Calculated properties

When the (Sn_C + N_C) complex in C in Fd-3m (charge 0, spin 1/2, about Cs symmetry, nucleus: C with 4 C at 1.53 to 1.54 Å, 3.72 Å from the atom with the most spin, mean of 2 alike) is calculated with PBEsol on HSE06 geometries, the isotropic ¹³C hyperfine coupling constant is 15.0 MHz, the axial component b of the carbon-13 hyperfine tensor (A∥ = a + 2b) is 1.21 MHz and the integrated spin magnetization in the atom's Voronoi volume is 0.011 electrons. We ran HSE06 on the (Ti_Si + Ga_Si) complex in 4H-SiC (4H polytype, charge 0, spin 1/2, on the hexagonal site of Si and the quasi-cubic site of Si, about Cs symmetry, nucleus: C with 3 Si at 1.85 to 1.88 Å and 1 Ga at 2.02 Å, with the most spin, mean of 2 alike) (remark: probably depends on the cell's size) and found that its isotropic ¹³C hyperfine coupling constant is 15.2 MHz, its axial component b of the carbon-13 hyperfine tensor (A∥ = a + 2b) is 18.3 MHz, its integrated spin magnetization in the atom's Voronoi volume is 0.180 electrons, its s-projected spin magnetization within the atom's PAW sphere is 0.005 electrons and its p-projected spin magnetization within the atom's PAW sphere is 0.103 electrons.